Calculated properties

formula & space group & system & method & remark & result \\
\hline
LuMn$_6$Se$_8$ & #225 & -1% uniaxial strain along [111] & PBEsol & not the ground state & computed electronic band gap 0.00 eV \\
Ru9Al & P-6m2 & -1.5% biaxial strain in the (11-20) plane & r²SCAN & - & mean density of states in a window of roughly ±0.2 eV centred on E$_F$ 0.740 states/eV per atom; elastic strain energy 12.54 meV atom⁻¹; average in-plane stress (tensile positive) -9.934 GPa \\